Task: estimate the rev-vdW-DF2 result for IrI3 adsorbed on Ir(111) (remark: this method missed its lab check).
Answer: adsorption energy (negative if bound) -6.18 eV and formation energy (against Ir(s), HI(g) and H2(g)) -4.19 eV

Q: What does rev-vdW-DF2//r²SCAN+rVV10 give for Hf(MeCp)2Me(OMe) adsorbed on Si(100)-(2×1), with one Cl on each dimer atom (coverage 0.42 per nm², intact) (remark: not checked against measurements; at best metastable, as a reacted form is lower in r2SCAN+rVV10)?
A: The adsorption energy (negative if bound) is -0.53 eV.

Task: estimate the ωB97M-V//r²SCAN+rVV10 result for SiH2Cl2 on mono-H-terminated Ge(100)-(2×1), both dimer atoms carrying one H each (non-dissociative adsorption, θ = 0.78 nm⁻²) (remark: not checked against measurements).
Answer: adsorption energy (negative if bound) -0.41 eV

Q: What does RPBE-D3//r²SCAN+rVV10 give for benzaldehyde adsorbed on hydroxylated monoclinic ZrO2(-111), with 4.5 bridging OH per nm² (coverage 0.75 per nm², intact) (remark: not checked against measurements; a bond of the surface opens)?
A: The adsorption energy (negative if bound) is -1.01 eV.

Task: estimate the HSE06-D3//r²SCAN+rVV10 result for adsorbed XeF2 on a hydroxylated monoclinic HfO2(-111) slab with 2.3 terminal OH, 2.3 bridging OH and 2.3 H2O per square nanometre (non-dissociative adsorption, θ = 0.76 nm⁻²) (remark: not checked against measurements; at best metastable, as a reacted form is lower in r2SCAN+rVV10).
Answer: adsorption energy (negative if bound) -0.58 eV

Task: estimate the RPBE//rev-vdW-DF2 result for Al(CH3CH(CH2)CH3)2I adsorbed on Al-terminated γ-TiAl(110) (remark: the same calculation in rev-vdW-DF2 missed its lab check; some starts fell apart, so it may be short-lived).
Answer: adsorption energy (negative if bound) -0.07 eV and formation energy (against Al(s), CH4(g), HI(g) and H2(g)) 5.27 eV

Q: What does r²SCAN+rVV10 give for GaCl3 on bare beta-Ga2O3(010) (non-dissociative adsorption, θ = 0.73 nm⁻²) (remark: not checked against measurements; counts from the monomer, though the vapour can be largely dimers; the surface is metastable, as it has a lower form; at best metastable, as a reacted form is lower in r2SCAN+rVV10)?
A: The adsorption energy (negative if bound) is -2.91 eV.

Q: What does ωB97M-V//r²SCAN+rVV10 give for EtSH adsorbed on amorphous SiO2 with 4.1 Si-CH3 per nm² (non-dissociative adsorption, θ = 0.69 nm⁻²) (remark: not checked against measurements; one small patch, and a learned potential made the glass)?
A: The adsorption energy (negative if bound) is -0.57 eV.

Task: estimate the RPBE//rev-vdW-DF2 result for N2O adsorbed on Ru(0001) precovered with 1.3 dmpd per nm² (1.59 nm² cell, dmpd: 2,4-dimethylpentadienyl) (remark: the same calculation in rev-vdW-DF2 missed its lab check on clean surfaces).
Answer: adsorption energy (negative if bound) -0.41 eV

Task: estimate the ωB97M-V//r²SCAN+rVV10 result for SiH4 on hydroxylated α-Al2O3(1-102) (4.1 terminal OH, 4.1 bridging OH per nm²) (non-dissociative adsorption, θ = 0.82 nm⁻²) (remark: not checked against measurements).
Answer: adsorption energy (negative if bound) -0.57 eV

Task: estimate the optB88-vdW//rev-vdW-DF2 result for adsorbed HI on Si-terminated TaSi2(10-12) carrying 6.5 pre-adsorbed I per nm² (surface cell area 1.53 nm²) (remark: the same calculation in rev-vdW-DF2 missed its lab check on clean surfaces; the surface itself rearranges; an adsorbed state may be short-lived; the search may have missed a lower arrangement of the layer).
Answer: adsorption energy (negative if bound) -0.31 eV and change in adsorption energy from the clean surface (positive if weaker) 0.07 eV

Q: What does ωB97M-V//r²SCAN+rVV10 give for adsorbed HF on an unsupported WSe2 monolayer (non-dissociative adsorption, θ = 0.66 nm⁻²) (remark: not checked against measurements)?
A: The adsorption energy (negative if bound) is -0.13 eV.

Task: estimate the r²SCAN+rVV10//rev-vdW-DF2 result for MoO2Br2 adsorbed on Mo(110) with an B precoverage of 23.2 nm⁻² (surface cell area 1.12 nm²) (remark: the same calculation in rev-vdW-DF2 missed its lab check on clean surfaces).
Answer: adsorption energy (negative if bound) -0.58 eV

Q: What does ωB97M-V//r²SCAN+rVV10 give for ZrCp(NMe2)3 adsorbed on Si0.5Ge0.5(100)-(2×1), with one H on each dimer atom (coverage 0.82 per nm², intact) (remark: not checked against measurements; one random arrangement of the alloy)?
A: The adsorption energy (negative if bound) is -0.83 eV.

Q: What does HSE06-D3//r²SCAN+rVV10 give for Si2Cl6 adsorbed on AlN(0001), with NH2 on three in four of the top Al atoms and NH3 on the rest (coverage 1.00 per nm², intact) (remark: not checked against measurements; the slab has an unscreened polarization field; at best metastable, as a reacted form is lower in r2SCAN+rVV10)?
A: The adsorption energy (negative if bound) is -0.63 eV.

Q: What does RPBE//rev-vdW-DF2 give for SiCl4 adsorbed on Si-terminated C49-TiSi2(021) (axes a < c < b) (remark: the same calculation in rev-vdW-DF2 missed its lab check)?
A: The adsorption energy (negative if bound) is 0.19 eV and the formation energy (against HCl(g), SiH4(g) and H2(g)) is -2.56 eV.

Q: What does HSE06-D3//r²SCAN+rVV10 give for CO at the β-Si3N4(0001) surface with F and NH densities of 6.0 and 6.0 per nm² (non-dissociative adsorption, θ = 0.67 nm⁻²) (remark: not checked against measurements)?
A: The adsorption energy (negative if bound) is -0.21 eV.

Task: estimate the r²SCAN+rVV10 result for CoCp2 adsorbed on bare Rh(111) (non-dissociative adsorption, θ = 1.01 nm⁻²) (remark: this method missed its lab check; the clean slab may have lower forms).
Answer: adsorption energy (negative if bound) -2.06 eV

Task: estimate the rev-vdW-DF2 result for adsorbed NCCHO on Cu(111) (remark: this method missed its lab check).
Answer: adsorption energy (negative if bound) -0.72 eV and formation energy (against NH3(g), CH4(g), H2O(g) and H2(g)) 5.11 eV

Task: estimate the r²SCAN+rVV10//rev-vdW-DF2 result for Ni(iPr-amd)2 adsorbed on Al/Ni-terminated NiAl(110) precovered with 21.9 Ni per nm² (1.64 nm² cell, iPr-amd: N,N'-diisopropylacetamidinate) (remark: the same calculation in rev-vdW-DF2 missed its lab check on clean surfaces; may include the slab's own magnetism).
Answer: adsorption energy (negative if bound) -3.96 eV

Task: estimate the rev-vdW-DF2//r²SCAN+rVV10 result for HF on the fully C–H terminated 4H-SiC(000-1) surface (non-dissociative adsorption, θ = 1.02 nm⁻²) (remark: not checked against measurements).
Answer: adsorption energy (negative if bound) -0.15 eV

Q: What does RPBE-D3//r²SCAN+rVV10 give for HCl on the GaN(10-10) surface, terminated by F on the outermost Ga and H on the outermost N, one per atom (non-dissociative adsorption, θ = 1.01 nm⁻²) (remark: not checked against measurements; at best metastable, as a reacted form is lower in r2SCAN+rVV10)?
A: The adsorption energy (negative if bound) is -0.43 eV.

Q: What does rev-vdW-DF2 give for SiH2F2/NiSi(010) (Ni/Si-terminated, axis convention b < a < c) (remark: this method missed its lab check)?
A: The adsorption energy (negative if bound) is -0.82 eV and the formation energy (against HF(g), SiH4(g) and H2(g)) is -3.29 eV.

Task: estimate the vdW-DF2 result for N2H4 on p(2×1)-O/W(110), 0.5 ML O in threefold hollows (non-dissociative adsorption, θ = 0.88 nm⁻²) (remark: not checked against measurements).
Answer: adsorption energy (negative if bound) -1.08 eV

Q: What does RPA@PBEsol//r²SCAN+rVV10 give for NH2 adsorbed on the clean Pt(111) surface (non-dissociative adsorption, θ = 0.94 nm⁻²)?
A: The adsorption energy (negative if bound) is -2.47 eV.

Task: estimate the r²SCAN+rVV10//rev-vdW-DF2 result for MoCl5* on tetragonal MoSi2(110) (Mo/Si termination) (remark: the same calculation in rev-vdW-DF2 missed its lab check).
Answer: adsorption energy (negative if bound) -6.05 eV and formation energy (against Mo(s), HCl(g) and H2(g)) -6.82 eV

Task: estimate the HSE06-D3//r²SCAN+rVV10 result for SiH2(NEt2)2 adsorbed on hydroxylated rutile SnO2(110), with 4.7 terminal OH and 4.7 bridging OH per nm² (coverage 0.58 per nm², intact) (remark: not checked against measurements; the gap nearly closes, so it's sensitive to the cell and method; depends on the slab's thickness; at best metastable, as a reacted form is lower in r2SCAN+rVV10).
Answer: adsorption energy (negative if bound) -0.92 eV

Task: estimate the rev-vdW-DF2 result for CH3CHO on the Ru/Si-terminated CsCl-type RuSi(110) surface (remark: this method missed its lab check).
Answer: adsorption energy (negative if bound) -0.74 eV and formation energy (against CH4(g), H2O(g) and H2(g)) 1.80 eV

Q: What does HSE06-D3//r²SCAN+rVV10 give for HfCl4 on suspended monolayer hexagonal BN (non-dissociative adsorption, θ = 0.74 nm⁻²) (remark: not checked against measurements)?
A: The adsorption energy (negative if bound) is -0.52 eV.

Q: What does optB88-vdW//rev-vdW-DF2 give for Al(N(CH3)2)2Br adsorbed on the Al-terminated Al3Ta(110) surface (remark: the same calculation in rev-vdW-DF2 missed its lab check)?
A: The adsorption energy (negative if bound) is -3.17 eV and the formation energy (against Al(s), HBr(g), CH4(g), NH3(g) and H2(g)) is -1.29 eV.

Q: What does RPBE-D3//r²SCAN+rVV10 give for SiH(NMe2)3 adsorbed on fluorinated wurtzite ZnO(10-10), with 11.9 F per nm² (non-dissociative adsorption, θ = 0.75 nm⁻²) (remark: not checked against measurements; the surface is metastable, as it has a lower form; a bond of the surface opens)?
A: The adsorption energy (negative if bound) is -1.50 eV.

Q: What does r²SCAN+rVV10//rev-vdW-DF2 give for PF3/CoAl(110) with mixed Al/Co termination (remark: the same calculation in rev-vdW-DF2 missed its lab check; the slab's lower magnetic state isn't used)?
A: The adsorption energy (negative if bound) is -2.37 eV and the formation energy (against HF(g), PH3(g) and H2(g)) is -3.77 eV.